{"compound": "2×1-reconstructed clean Si(001)", "system": "reaction Ge2H6(g) → Ge2H5* + H* (dissociative adsorption) at neighbouring atoms of two dimers in one row (bare Si and bare Si), periodic surface cell, 2.36 nm²", "method": "transition-state theory on rev-vdW-DF2//r2SCAN+rVV10", "remark": "r2SCAN+rVV10 missed its lab check on barriers", "log10 k (s⁻¹) for barrier crossing from the adsorbed state, 800 °C": 11.1, "log10 k (s⁻¹) for barrier crossing from the adsorbed state, 1000 °C": 11.2}
{"compound": "hydroxylated α-cristobalite SiO2(101) with 4.9 single silanols per nm²", "system": "reaction O-InMe2* + H2O → O-InMe(OH)* + CH4 (co-reactant's ligand exchange; following O-H* + InMe3 → O-InMe2* + CH4; the grafted In is bonded to one O and one OH of the surface), periodic surface cell, 1.63 nm²", "method": "transition-state theory on ωB97M-V//r2SCAN+rVV10", "remark": "r2SCAN+rVV10 missed its lab check on barriers", "log10 k (s⁻¹) for barrier crossing from the adsorbed state, 300 °C": 3.1, "log10 k (s⁻¹) for barrier crossing from the adsorbed state, 400 °C": 4.6}
{"compound": "otherwise H-passivated Si(001)-2×1 surface", "system": "reaction Br* + H* → HBr(g) (recombinative desorption) at the two atoms of one dimer (Ge-Br and Ge-H), periodic surface cell, 2.36 nm²", "method": "transition-state theory on ωB97M-V//r2SCAN+rVV10", "remark": "r2SCAN+rVV10 missed its lab check on barriers; the products lie above the transition state; the saddle may be that of another motion", "log k (base 10, s⁻¹), 400 °C": -1.3, "log k (base 10, s⁻¹), 600 °C": 2.3, "log k (base 10, s⁻¹), 800 °C": 4.6, "log k (base 10, s⁻¹), 1000 °C": 6.1}